compound & symmetry & theory & remark & formation energy referenced to the I$\bar{4}$2d phases of CuGaTe$_{2}$ and CuAlTe$_{2}$ [meV per atom] \\
\hline
GaAlCu$_{2}$Te$_{4}$ & C2 & OFR2 & doubtful: it includes the strain energy of another functional's geometry & 0.708 \\